DFT results

In3AlO6 (R3) was studied in MACE-MPA-0 (machine-learned potential), where its C44 equals 71.90 GPa, its VRH Poisson's ratio equals 0.301, its polycrystalline P-wave velocity equals 6.383 km/s, its transverse acoustic velocity v_T in polycrystalline form equals 3.403 km/s and its elastic Debye temperature θ_D equals 495.8 K. Within PET-OMat-S (machine-learned potential), CrTiCa2O6 (P4/mmm, #123) is found to have a C44 of 92.45 GPa. Mg2Hg2S3Se (P3m1, #156) was studied in PET-OMat-S (machine-learned potential), where its C44 equals 14.98 GPa, its VRH Poisson's ratio equals 0.347, its polycrystalline P-wave velocity equals 3.794 km/s, its transverse acoustic velocity v_T in polycrystalline form equals 1.837 km/s and its elastic Debye temperature θ_D equals 207.8 K. rock-salt zirconium mononitride was studied in r2SCAN meta-GGA, where its C44 equals 123.8 GPa, its VRH Poisson's ratio equals 0.253, its polycrystalline P-wave velocity equals 8.074 km/s, its transverse acoustic velocity v_T in polycrystalline form equals 4.644 km/s and its elastic Debye temperature θ_D equals 669.6 K. In the lab, ZrN (Fm-3m) shows a C44 of 138 GPa (rock salt), a Poisson's ratio of 0.25 and a Debye temperature of 515 K (B1, calorimetric, computed per mole of metal atoms only, low-temperature specific heat).